First-principles data

| Compound | System | Functional | Result |
|---|---|---|---|
| gaseous SiF2BrI⁻ | doublet, anion of: bromodifluoroiodosilane | ωB97X-D3(BJ) | Br Hirshfeld spin population 0.20; I Hirshfeld spin population 0.29 |
| gaseous CHBrI2⁺ | doublet, rearranged, cation of: bromodiiodomethane | ωB97X-D3(BJ) | Br Hirshfeld spin population 0.00; Hirshfeld atomic spin population of each I 0.49 |